Computed values

[r2SCAN] intermetallic Y3Cu2Ga4 (space group C2/m): λ_dip (reflectance) = 420 nm, reflectivity at the bottom of the spectral dip = 39 %
[r2SCAN+rVV10] C6H7N5O4S (space group P-1): Bader partial charge averaged over C sites = 0.35 e, Bader partial charge averaged over H sites = 0.35 e, Bader partial charge averaged over O sites = -1.39 e, Bader partial charge averaged over N sites = -0.60 e, Bader partial charge averaged over S sites = 4.03 e
[r2SCAN] NiCu4Ga (space group C2/m): volume = 12 Å3/atom
[r2SCAN] La2Cu4Zn3Al (space group P-4m2): N_5d(EF) of La in states/(eV·La atom) = 1.39, N_4f(EF) of La in states/(eV·La atom) = 0.091, N_3d(EF) of Cu in states/(eV·Cu atom) = 0.10, N_3d(EF) of Zn in states/(eV·Zn atom) = 0.011, N_3p(EF) of Al in states/(eV·Al atom) = 0.60
[r2SCAN] LaMgAuZn2 (space group Imm2): hyperbolic spectral bandwidth Δ(ħω) = 0.00 eV, average interband dielectric loss factor ε″ over the 800–2500 nm band = 38
[r2SCAN] ScHfNb2C4 (space group R3m): nearest-neighbour Nb–C distance = 2.22 Å, nearest-neighbour Hf–C distance = 2.24 Å, nearest-neighbour Sc–C distance = 2.32 Å
[r2SCAN+U] lithium nickel cobalt oxide Li5Ni3Co2O10 (space group P-1): ΔE to next VB (same spin) = 0.00 eV
[HSE06] Ba2MgIn2Sb4 (space group C2/m): theoretical SOC-corrected band gap = 0.00 eV